At the DD-PBE0 on HSE06 geometries level, the Mn_Ga-Beᵢ associate in wurtzite GaN in P6₃mc (charge +2, spin 2, about Cs symmetry, nucleus: Be with 3 N at 1.64 to 1.68 Å and 6 Ga at 2.24 to 2.61 Å, part of the defect, 3.84 Å from the atom with the most spin) shows an isotropic ⁹Be hyperfine coupling a of -1.26 MHz, an axial ⁹Be hyperfine coupling b (A∥ = a + 2b) of -0.25 MHz, a quadrupole coupling eQVzz/h of ⁹Be of 1.82 MHz and a net spin on the atom (in its Voronoi cell) of 0.013 electrons.